DFT results

tantalum at the Σ5 (210)[001] symmetric tilt grain boundary in bcc tungsten, one solute per 0.90 nm² of GB, occupying the W site that is most compressed by r2SCAN (remark: this method missed its lab check) -> dopant or impurity segregation energy, bulk W substitutional site as zero (negative if trapped) 0.31 eV
Sn at the coincidence interface of W(001) with TiN(001), one solute atom per 0.80 nm², matched at 8:9 surface cells, rotated by 45°, TiN strained by -0.2% and -0.2% by r2SCAN (remark: not checked against measurements; an idealized interface, with no sites tried inside the TiN) -> lowest segregation energy, referenced to a substitutional site in bulk W (negative values favour segregation) -1.83 eV